## Ca2CdSbBr3 (P4/mmm, #123)
DFT (PBEsol) results
remark: doubtful: the cell and its end members may not have kept one structure
enthalpy of mixing ΔH_mix from the Pm-3m end members Ca3SbBr3 and Cd3SbBr3: -7.904 meV/atom